| formula | symmetry | case | theory | remark | result |
|---|---|---|---|---|---|
| K₅Na₃Mo₄O₁₆ | P1, #1 | H in an interstitial position | HSE06 | - | charge-state transition level (+1/0) referenced to the VBM 4.43 eV; charge-state transition level (+1/0) under the CBM 1.45 eV; charge-state transition level (0/−1) referenced to the VBM 4.62 eV; charge-state transition level (0/−1) under the CBM 1.26 eV |
| MgSi2B12 | Pnma | Si vacancy, site 4c at 0.08 0.25 0.87 | DD-RSH-CAM | - | charge-state transition level (+2/0) referenced to the VBM 0.62 eV; charge-state transition level (+2/0) under the CBM 2.12 eV; charge-state transition level (0/−1) referenced to the VBM 1.22 eV; charge-state transition level (0/−1) under the CBM 1.53 eV; charge-state transition level (−1/−2) referenced to the VBM 1.83 eV; charge-state transition level (−1/−2) under the CBM 0.91 eV |
| AgAl₃As₂Te₂ | P-4m2, #115 | Te-on-As antisite defect | DD-RSH-CAM | - | charge-state transition level (+1/−1) referenced to the VBM 1.53 eV; charge-state transition level (+1/−1) under the CBM 0.20 eV |
| quartz-type BAsO4 | P3121 | As on B's site | HSE06 | further charges may be stable | charge-state transition level (+2/0) referenced to the VBM 2.90 eV; charge-state transition level (+2/0) under the CBM 3.66 eV |
| Ag₆W₃O₈(TeO₃)₄ | C2/c, #15 | Mn substituting for Te | HSE06 | further charges may be stable | charge-state transition level (+2/+1) referenced to the VBM 0.10 eV; charge-state transition level (+2/+1) under the CBM 3.79 eV; charge-state transition level (+1/0) referenced to the VBM 0.11 eV; charge-state transition level (+1/0) under the CBM 3.78 eV; charge-state transition level (0/−1) referenced to the VBM 1.28 eV; charge-state transition level (0/−1) under the CBM 2.61 eV |
| calcium titanium silicate | C2/c, #15 | Nb substituting for Ti | DD-RSH-CAM | further charges may be stable | charge-state transition level (+1/0) referenced to the VBM 4.70 eV; charge-state transition level (+1/0) under the CBM 1.65 eV |
| rutile germanium oxide | P4₂/mnm, #136 | vacancy on the Ge sublattice | HSE06 | v_Ge can rearrange into a lower defect | charge-state transition level (−2/−3) referenced to the VBM 1.83 eV; charge-state transition level (−2/−3) under the CBM 1.91 eV |
| α-aluminium oxide | R-3c, #167 | complex formed by Mg substituting for Al and F substituting for O | HSE06 | - | charge-state transition level (+1/0) referenced to the VBM 0.29 eV; charge-state transition level (+1/0) under the CBM 7.81 eV; charge-state transition level (0/−2) referenced to the VBM 7.97 eV; charge-state transition level (0/−2) under the CBM 0.13 eV |
| Cu₂ZnSiTe₂S₂ | C2, #5 | vacancy on the Te sublattice | HSE06 | - | charge-state transition level (+2/0) referenced to the VBM 0.17 eV; charge-state transition level (+2/0) under the CBM 1.61 eV |
| h-boron nitride | - | B-on-N antisite defect | PBE0 | B_N(+1) may not be converged | charge-state transition level (+1/0) referenced to the VBM 0.96 eV |
| Ag3AsS4 | Pmn21 | Er on Ag's site, site 2a at 0 0.15 0 | r2SCAN with HSE06 band edges | further charges may be stable; 4f levels left out | charge-state transition level (+2/0) referenced to the VBM 0.95 eV; charge-state transition level (+2/0) under the CBM 0.62 eV |
| HfZrO4 | Cmmm | O vacancy, site 4j at 0 0.19 0.5 | r2SCAN with HSE06 band edges | further charges may be stable | charge-state transition level (+2/+1) referenced to the VBM 3.46 eV; charge-state transition level (+2/+1) under the CBM 1.83 eV; charge-state transition level (+1/0) referenced to the VBM 4.09 eV; charge-state transition level (+1/0) under the CBM 1.20 eV |
| La₂Ag₂O₂TeSe | P4mm, #99 | vacancy on the O sublattice | r2SCAN with HSE06 band edges | further charges may be stable | charge-state transition level (+2/+1) referenced to the VBM 0.85 eV; charge-state transition level (+2/+1) under the CBM 1.20 eV; charge-state transition level (+1/0) referenced to the VBM 1.80 eV; charge-state transition level (+1/0) under the CBM 0.24 eV |
| α-zinc diphosphide | - | Se substituting for P, Wyck. 8b, frac. coords. 0.01 0.02 0.37 | HSE06 | - | charge-state transition level (+1/0) referenced to the VBM 1.69 eV; charge-state transition level (+1/0) under the CBM 0.46 eV; charge-state transition level (0/−1) referenced to the VBM 1.74 eV; charge-state transition level (0/−1) under the CBM 0.41 eV |
| cinnabar (mercuric sulfide) | P3₂21, #154 | La substituting for Hg | HSE06 | - | charge-state transition level (+1/−1) referenced to the VBM 2.17 eV; charge-state transition level (+1/−1) under the CBM 0.13 eV |
| Bi₂₅GaO₃₉ | P1, #1 | Sn substituting for Bi, 1a (0.25, 0.07, 0.58) | DD-RSH-CAM | - | charge-state transition level (+1/−1) referenced to the VBM 2.40 eV; charge-state transition level (+1/−1) under the CBM 1.65 eV |